DFT results

Task: estimate the Boltzmann equation in PET-MAD, on a structure that the potential relaxed and DFT didn't result for HgAs2O6 (#162) (temperature: 300, grain: 50).
Answer: average lattice thermal conductivity at 300 K for a grain size of 50 nm (BTE, machine-learning potential) 6.06 W m-1 K-1

Task: estimate the Boltzmann equation in PET-MAD, on a structure that the potential relaxed and DFT didn't result for KCuO2 (#63) (temperature: 300, grain: 50).
Answer: average lattice thermal conductivity at 300 K for a grain size of 50 nm (BTE, machine-learning potential) 3.28 W m-1 K-1